First-principles data

crystal	space group	system	theory	remark	result
alpha-aluminium oxide	-	Mn atom occupying an Al lattice site, μ_i = μ_i(pure element) for every species	rev-vdW-DF2 with HSE06 band edges	not checked against measurements	defect formation energy E^f for a mid-gap Fermi level 4.17 eV; preferred defect charge q with the electron chemical potential at mid-gap 0.00 e
gas-phase dissociative electron attachment e⁻ + Mo(iPrCp) → Mo⁻ + iPrCp	-	-	r2SCAN-D4//ωB97X-D3(BJ)	not checked against measurements	0 K thermochemical threshold energy 1.70 eV
Si(001)-(2×1)-H surface with SB steps (unrebonded)	-	reaction Si3H8(g) + H* → Si2H5* + SiH4(g) (exchange with a surface group; the molecule's Si atom gives one of its own H atoms to the leaving group, and takes the surface's) at a surface Si atom at a step's edge, surface supercell of 4.73 nm²	RPBE//r2SCAN+rVV10	not checked against measurements	reactant adsorption energy (negative if bound) 0.29 eV; ΔE_rxn from the separated reactants to the separated products 0.32 eV; reaction energy to the adsorbed product state, referenced to the separated reactants, before desorption 0.51 eV; energy of desorption of the gaseous product -0.19 eV
gaseous HfH(NMe2)2	-	name: bis(dimethylamido)hydridohafnium	binary-encounter-Bethe (BEB) theory on Hartree-Fock orbitals with an ωB97M-V threshold	not checked against measurements; Hartree-Fock's electronic state may differ from DFT's	⟨σ_ion v⟩ for Maxwellian electrons at kT_e = 2 eV 1.7e-15 m³/s; ⟨σ_ion v⟩ for Maxwellian electrons at kT_e = 3 eV 8.1e-15 m³/s; ⟨σ_ion v⟩ for Maxwellian electrons at kT_e = 5 eV 3.7e-14 m³/s; ⟨σ_ion v⟩ for Maxwellian electrons at kT_e = 10 eV 1.6e-13 m³/s
Si0.5Ge0.5(100)-(2×1), with one H on each dimer atom	-	etch step (*Ge)2GeF2 + HF(g) → (*Ge)GeF3 + *GeH (HF breaking the Ge-Ge back bond; once the site has reacted with 1 HF), cell area 1.22 nm²	ωB97M-V//r2SCAN+rVV10	not checked against measurements; one random arrangement of the alloy	reactant adsorption energy before reaction (negative means binding) -0.44 eV; ΔE_rxn (separated reactants → product) -0.13 eV
polar orthorhombic (Pca21) Hf0.5Zr0.5O2 with Gd on 6.25% of the cation sites and compensating vacancies on 1.56% of the O sites	-	(001) film at -2% biaxial strain, one quasi-random Hf15Zr15Gd2O63 cell, single domain, axis 1 the long one and 3 along the polarization as counted from fluorite	DFT-LDA	not checked against measurements	elastic constant C11 442 GPa; elastic constant C22 389 GPa; elastic constant C33 409 GPa; elastic constant C23 148 GPa; elastic constant C13 155 GPa; elastic constant C12 207 GPa
Si22C22O33H66 supercell representing low-k OSG (SiCOH) with one terminal methyl per Si	-	reaction Si-O + NH3 → Si-NH2 + H-O of one molecule with one Si-O bond, average of 3 typical bonds	PBE0-D3(BJ) on r2SCAN+rVV10 geometries	the same calculation in r2SCAN+rVV10 missed its lab check on reaction energies; the glass is a bond-switching model	reaction energy ΔE referenced to the isolated molecule and the bare glass, negative if favorable 0.51 eV
α-cristobalite SiO2(101) with 4.9 single silanols per nm²	-	etch step (*O)2(*S)SiF + H2O(g) → (*O)2SiF(OH) + *SH (H2O breaking the Si-S back bond; S in place of one of the site's O neighbours), 1.63 nm² cell	r2SCAN+rVV10	charges from the smooth valence density	combined Bader charge at the saddle point of the atoms originally in the gas phase -0.28 e; combined Bader charge of the atoms originally in the gas phase, with the products still adsorbed -0.81 e
CH3CCH(ads) → CH2CCH(ads) + H(ads) on TiN(100) with mixed N/Ti termination	-	-	RPBE//rev-vdW-DF2	not checked against measurements	surface reaction energy ΔE, each adsorbate in its own cell 0.08 eV
SiH2OC(CH3)(CHC(CH3)(O)) adsorbed on the silicon-terminated (011) surface of PtSi (indexed with b < a < c)	-	-	RPBE//rev-vdW-DF2	the same calculation in rev-vdW-DF2 missed its lab check; some starts fell apart, so it may be short-lived	formation energy referenced to gas-phase CH4, H2O, SiH4 and H2 4.98 eV
(Gd, Sc)-codoped Hf0.5Zr0.5O2 in the antipolar Pbca structure (6.25% and 6.25% cation substitution, respectively, with compensating vacancies at 3.12% of O sites)	-	relaxed lattice parameters and positions (zero stress), one Hf14Zr14Gd2Sc2O62 SQS, no configurational averaging	HSE06 on r2SCAN+rVV10 geometries	not checked against measurements; the polar phase is strongly distorted	energy relative to the polar o-phase (Pca2_1) 1.3 meV per formula unit
gas-phase ion-pair formation e⁻ + Ru(MeCp) → Ru⁺ + MeCp⁻ + e⁻	-	-	ωB97M-V//ωB97X-D3(BJ)	not checked against measurements; unsure, as CCSD(T) disagrees; an atom's spin-orbit lowering may be too small	0 K thermochemical threshold energy 8.53 eV
gas-phase ligand exchange Rh(C2H4)2(acac) + AlH3 → RhH(C2H4)2 + AlH2(acac)	-	acac: acetylacetonate	PW6B95-D3(BJ)//ωB97X-D3(BJ)	not checked against measurements	relative enthalpy ΔH of the singlet TS in step 2 of 2 at 298 K (separated reactants as zero) -156.6 kJ/mol
gas-phase reaction SiH3(NiPr2) → SiH3 + NiPr2	-	-	CCSD(T)//PBE0-D3(BJ)	not checked against measurements	enthalpy of bond dissociation at 298 K 366.0 kJ/mol
an extra Na atom in organosilicate glass (SiCOH) with two methyl groups to three Si	-	charge 0, mean over cells' lowest sites	DFT (r2SCAN)	not checked against measurements; the glass is a bond-switching model; charge or spin leaves the guest in some cells	formation energy in the Na-rich limit (bulk Na reference) 0.96 eV; E_sol (ref. free Na atom) -0.12 eV
polar orthorhombic (space group No. 29) ZrO2 co-substituted with Gd (3.12% of cation sites) and Sc (3.12% of cation sites) plus compensating O-site vacancies (1.56% of O sites)	-	relaxed lattice parameters and positions (zero stress), one Zr30GdScO63 SQS, no configurational averaging	DFT-LDA	not checked against measurements	cell length a 5.214 angstrom; lattice constant b 5.028 angstrom; c-axis length 5.054 angstrom
orthorhombic hafnium nickel silicide (Hf3Ni2Si3)	Cmcm	structure optimized with r2SCAN, axes chosen so that c > b > a	r2SCAN+SOC + Boltzmann transport with a constant mean free path	not checked against measurements	transverse orbital magnetoresistance Δρ/ρ at Bλ = 100 T nm (averaged over three axes) 1.6 %; transverse orbital magnetoresistance Δρ/ρ at Bλ = 1000 T nm (averaged over three axes) 34 %; three-axis-averaged longitudinal orbital magnetoresistance at Bλ = 100 T·nm 0.34 %; three-axis-averaged longitudinal orbital magnetoresistance at Bλ = 1000 T·nm 7.1 %
gas-phase reaction Cu(hfac)(PEt3) → Cu(hfac) + PEt3	-	hfac: hexafluoroacetylacetonato	PBE0-D3(BJ)	this method missed its lab check	enthalpy of bond dissociation at 298 K 210.0 kJ/mol; entropy change of the reaction at 298 K and 1 bar 162 J/(mol K)
Si-O bond-breaking reaction in wet etching of borosilicate glass (modeled as a SiF3-OB(OH)2 cluster) by aqueous HF2⁻	-	3 additional explicit water molecules, 1 M etchant, associative mechanism	ωB97M-V/C-PCM//B3LYP-D4	this method missed its lab check	ΔG_RC relative to isolated reactants (T = 25 °C) 16.6 kJ/mol; Gibbs free energy of the first intermediate (adduct) relative to the separated reactants at 25 °C -29.7 kJ/mol; ΔG(TS2, Si–O formation + H transfer) vs. separated reactants at 25 °C -10.7 kJ/mol; relative free energy at 25 °C of the adduct formed as the second intermediate, with the sum of the isolated reactants set to zero -21.4 kJ/mol; ΔG(separated reactants → TS3) at 25 °C with 2 H transfers in TS3 -16.6 kJ/mol; Gibbs free energy change for forming the third intermediate (adduct) from the isolated reactants at 25 °C -25.3 kJ/mol
amorphous indium gallium zinc oxide with an atomic ratio of In:Ga:Zn = 2:1:3	-	O atom (bonded to 1 Ga and 3 Zn; 3.25 Å from the defect) at interstitial H (charge +1; as a hydroxyl; nearest metals Zn at 2.3 Å, In at 2.3 Å, Zn at 2.4 Å, Ga at 2.7 Å and Zn at 3.0 Å)	LAK on r2SCAN geometries	such values missed their lab check; a learned potential made the glass	¹⁷O C_Q -1.88 MHz
tetragonal (P42/nmc) ZrO2:In with In at a cation-site fraction of 12.5% and compensating V_O at an O-site fraction of 3.12%	-	relaxed lattice parameters and positions (zero stress), one Zr28In4O62 SQS, no configurational averaging	HSE06 on r2SCAN+rVV10 geometries	not checked against measurements	highest occupied level relative to that of the polar Pca2_1 phase, aligned at the anions -0.05 eV; CBM position referenced to the CBM of the polar Pca21 phase, using anion alignment -0.11 eV
gas-phase reaction Ru(C6H6) + Si(OH)(NH2)3 → RuH(OSi(NH2)3)(C6H6)	-	second reactant: a molecular model of a silanol on nitride; surface modeled: silicon nitride	transition-state theory with Eckart tunneling on r2SCAN-D4//ωB97X-D3(BJ) (ωB97X-V for some structures)	not checked against measurements; another of the model's groups binds in the highest saddle, which may lie too low; needs a change of spin, so may be far slower; overstated, as the saddle lies below the reactants	log10(k_∞/cm³ molecule⁻¹ s⁻¹) at 100 °C on the singlet surface -9.5; log10(k_∞/cm³ molecule⁻¹ s⁻¹) at 200 °C on the singlet surface -9.5; log10(k_∞/cm³ molecule⁻¹ s⁻¹) at 300 °C on the singlet surface -9.5; log10(k_∞/cm³ molecule⁻¹ s⁻¹) at 400 °C on the singlet surface -9.5
gaseous CuCl(vtms)	-	name: chloro(vinyltrimethylsilane)copper	B2GP-PLYP-D3(BJ)//ωB97X-D3(BJ)	not checked against measurements; the double hybrid and the other functionals disagree; an electronic state is unsure	vertical ionisation energy (VIE) 10.10 eV
TiI on Al-terminated Al3Ti(110)	-	-	rev-vdW-DF2	-	shortest Ti-Al distance (adsorbate Ti, surface Al) 2.62 angstrom; Ti–I bond length in the adsorbate 2.58 angstrom